Computed values

Ca2Co2CuO5 (calcium cobalt copper oxide) (Amm2, #38); PBEsol; density of states N(E) averaged over approximately E_F ± 0.4 eV: 0.667 states/eV per atom; spin polarisation near the Fermi level: -60.92 %; max. atomic spin moment m_s: 1.461 μ_B
intermetallic CaIr2Sn2 (Cmme, #67), Zr_Ca, 1 out of 6; r2SCAN; substitution energy E_sub: 0.8 eV
BC4CuN4 (P-43m, #215), Sb_Cu, 1 out of 4; r2SCAN+rVV10; substitution energy E_sub: 3.2 eV
LiCaGaN2 (lithium calcium gallium nitride) (P21/c, #14), (010)-oriented surface, thickness t = 13.8 Å; PBEsol+D3; theoretical smallest valence-to-conduction band gap at the same k-point: 1.948 eV
intermetallic Sr3Ni4Cu4 (I-42m, #121), Au_Cu, 1 out of 12; PBEsol; substitution energy E_sub: -0.9 eV
rock-salt PbSe (Fm-3m), Pd substituting for Pb, 1 in 16; PBEsol (remark: doubtful); total magnetization of the cell: 0.249 μ_B; max. atomic spin moment m_s: 0.093 μ_B
SrMg5P4 (strontium magnesium phosphide) (P-3m1, #164), (11-20)-oriented surface, thickness t = 4.2 Å; MACE-MPA-0 (machine-learned potential); E_surf: 0.8 J/m^2
Sr2CaMoN4 (strontium calcium molybdenum nitride) (Pmn21, #31), neutral V_Ca, 32-atom cell, chemical potentials of the pure elements; HSE06 (remark: doubtful: it includes the strain energy of another functional's geometry); defect formation energy: 6.1 eV